Calculated properties

Task: estimate the r2SCAN-L result for orthorhombic NbFeP (Pnma, No. 62).
Answer: density of electronic states g(E) within roughly 0.4 eV on either side of the Fermi level 0.483 states/eV per atom

Task: estimate the r2SCAN meta-GGA result for substitutional Al on the Co site (Al_Co) in C15 TaCo2 (Fd-3m, No. 227) (on 1 of 16 sublattice sites).
Answer: density of electronic states g(E) within roughly 0.4 eV on either side of the Fermi level 1.019 states/eV per atom, spin polarisation in the vicinity of the Fermi level 5.05 %, total spin moment per cell 23.01 Bohr magnetons and maximum spin magnetic moment on a single atom 1.493 Bohr magnetons

Q: What does BEEF-vdW give for a neutral Co-on-Pt antisite (Co_Pt) in tetragonal FeCo2Pt (P4/mmm, No. 123) (32 atoms/cell)?
A: The density of electronic states g(E) within roughly 0.4 eV on either side of the Fermi level is 0.997 states/eV per atom, the spin polarisation in the vicinity of the Fermi level is -61.33 %, the total spin moment per cell is 53.9 Bohr magnetons and the maximum spin magnetic moment on a single atom is 2.856 Bohr magnetons.

Task: estimate the DFT (PBEsol) result for Li6LaCeBi4 (C2/m).
Answer: density of electronic states g(E) within roughly 0.4 eV on either side of the Fermi level 0.714 states/eV per atom, spin polarisation in the vicinity of the Fermi level 72.39 %, maximum spin magnetic moment on a single atom 0.931 Bohr magnetons and energy of mixing ΔE_mix (reference states: Li3CeBi2 and Li3LaBi2, both in space group P-3m1) 0.643 meV atom⁻¹

Task: estimate the DFT (PBEsol) result for a neutral Li-on-Ti antisite (site 3 of 3) in LiTi3O6 (R3) (40-atom cell).
Answer: density of electronic states g(E) within roughly 0.4 eV on either side of the Fermi level 0.343 states/eV per atom, spin polarisation in the vicinity of the Fermi level 9.62 %, total spin moment per cell 0.681 Bohr magnetons and maximum spin magnetic moment on a single atom 0.078 Bohr magnetons

Q: What does optB88-vdW give for cubic TiCu5 (F-43m, No. 216)?
A: The density of electronic states g(E) within roughly 0.4 eV on either side of the Fermi level is 0.625 states/eV per atom.

Q: What does SCAN give for a neutral Al-on-As antisite in Nb4AlC2As (P-6m2) (32-atom cell)?
A: The density of electronic states g(E) within roughly 0.4 eV on either side of the Fermi level is 0.347 states/eV per atom.

Q: What does DFT (PBEsol) give for a neutral interstitial H atom (H_i) in monoclinic CaLa2Ru (C2/m, No. 12) (24 atoms/cell)?
A: The density of electronic states g(E) within roughly 0.4 eV on either side of the Fermi level is 0.787 states/eV per atom.

Q: What does r2SCAN-L give for orthorhombic NbRuFePt (Pmmm, No. 47)?
A: The density of electronic states g(E) within roughly 0.4 eV on either side of the Fermi level is 0.736 states/eV per atom, the spin polarisation in the vicinity of the Fermi level is -26.97 % and the maximum spin magnetic moment on a single atom is 2.574 Bohr magnetons.

Task: estimate the r2SCAN meta-GGA result for a neutral vacancy on the Hf sublattice (V_Hf) (site 2 of 2) in trigonal HfTaNbN3 (P3m1, No. 156) (48 atoms/cell).
Answer: density of electronic states g(E) within roughly 0.4 eV on either side of the Fermi level 0.251 states/eV per atom

Q: What does BEEF-vdW give for substitutional Hf on the Al site (Hf_Al) in CsCl-type NiAl (12.5% Hf-doped)?
A: The density of electronic states g(E) within roughly 0.4 eV on either side of the Fermi level is 0.499 states/eV per atom.

Task: estimate the HSE06 hybrid DFT result for tetragonal FeMnAl2 (P4/mmm, No. 123).
Answer: density of electronic states g(E) within roughly 0.4 eV on either side of the Fermi level 0.340 states/eV per atom, spin polarisation in the vicinity of the Fermi level -25.52 % and maximum spin magnetic moment on a single atom 3.570 Bohr magnetons

Task: estimate the r2SCAN meta-GGA result for Pd4Zn2GaSn (P4/mmm).
Answer: density of electronic states g(E) within roughly 0.4 eV on either side of the Fermi level 0.358 states/eV per atom

Q: What does HSE06 hybrid DFT give for monoclinic Ga3Al2N2Sb2P (Cm, No. 8)?
A: The density of electronic states g(E) within roughly 0.4 eV on either side of the Fermi level is 0.107 states/eV per atom.

Q: What does r2SCAN+SOC give for tetragonal HfPd4In3 (I4/mmm, No. 139) (remark: doubtful: the k-mesh, or the interpolation on it, may be too coarse)?
A: The density of electronic states g(E) within roughly 0.4 eV on either side of the Fermi level is 0.308 states/eV per atom.

Task: estimate the r2SCAN meta-GGA result for monoclinic TiSb3P (Pm, No. 6).
Answer: density of electronic states g(E) within roughly 0.4 eV on either side of the Fermi level 0.587 states/eV per atom and highest Gamma-point phonon wavenumber of the calculated cell 328.3 1/cm

Q: What does r2SCAN+D3(BJ) give for trigonal HfZrMoS6 (P312, No. 149)?
A: The density of electronic states g(E) within roughly 0.4 eV on either side of the Fermi level is 0.641 states/eV per atom, the shear modulus (VRH average) is 28.90 GPa, the E_VRH is 70.54 GPa and the Hill-averaged Poisson ratio is 0.221.

Q: What does r2SCAN+rVV10 give for a neutral Ti-on-Ta antisite (Ti_Ta) (next to 12 Co and 4 Ta) in tetragonal TiTa3Co8 (P-4m2, No. 115) (24 atoms/cell)?
A: The density of electronic states g(E) within roughly 0.4 eV on either side of the Fermi level is 1.121 states/eV per atom, the spin polarisation in the vicinity of the Fermi level is 1.07 %, the total spin moment per cell is 21.39 Bohr magnetons and the maximum spin magnetic moment on a single atom is 1.479 Bohr magnetons.

Task: estimate the BEEF-vdW result for a neutral vacancy on the Ti sublattice (V_Ti) in orthorhombic TiCuAl6 (Cmmm, No. 65) (32 atoms/cell).
Answer: density of electronic states g(E) within roughly 0.4 eV on either side of the Fermi level 0.407 states/eV per atom

Task: estimate the TASK result for a neutral Al vacancy (site 1 of 5) in InAl5N4P2 (Cm) (36-atom cell).
Answer: density of electronic states g(E) within roughly 0.4 eV on either side of the Fermi level 0.048 states/eV per atom

Task: estimate the rev-vdW-DF2 result for substitutional W on the Si site (W_Si) in A15 Mo3Si (on 1 of 8 sublattice sites).
Answer: density of electronic states g(E) within roughly 0.4 eV on either side of the Fermi level 0.580 states/eV per atom

Q: What does DFT-LDA give for substitutional Mo on the vanadium site (Mo_V) in tetragonal VAgGa (P4/nmm, No. 129) (on 1 of 8 sublattice sites)?
A: The density of electronic states g(E) within roughly 0.4 eV on either side of the Fermi level is 0.507 states/eV per atom.

Q: What does DFT (PBEsol) give for a neutral vacancy on the C sublattice (V_C) in hexagonal Ti4AuC2As (P-6m2, No. 187) (32 atoms/cell)?
A: The density of electronic states g(E) within roughly 0.4 eV on either side of the Fermi level is 0.665 states/eV per atom.

Q: What does r2SCAN meta-GGA give for Ta3CuPd (Fmm2)?
A: The density of electronic states g(E) within roughly 0.4 eV on either side of the Fermi level is 0.655 states/eV per atom and the energy of mixing ΔE_mix (reference states: Ta3Pd2 and Ta3Cu2, both in space group I4/mmm) is -26.41 meV atom⁻¹.